Calculated properties

Compound; Symmetry; System; Functional; Nearest-neighbor distance of Pd in the bulk [Å]; Lowdin charge of Pd, bulk [e]
hexagonal elemental ruthenium (Ru); P6₃/mmc, No. 194; Pd at an Ru lattice site, (0001)⟨11-20⟩ edge dislocation,, Burgers vector b = 1/3⟨11-20⟩, dislocation line ∥ ⟨1-100⟩, glide plane (0001), defect spacing along the line 9.3 Å; PBEsol; 2.66; 0.30